Q: What does RPBE give for the (110) surface of AlN in F-43m (6.2 Å film)?
A: The VBM depth below vacuum is 5.69 eV.
As measured, AlN (P63mc) has an ionisation energy of 9.5 eV (air-exposed epitaxial film, unchanged after sputter and anneal, synchrotron ARUPS).

Task: estimate the PBEsol result for the GaInSb₂ (112̄0) surface in P3m1, No. 156 (film 4.5 angstroms in thickness).
Answer: VBM depth below vacuum 5.07 eV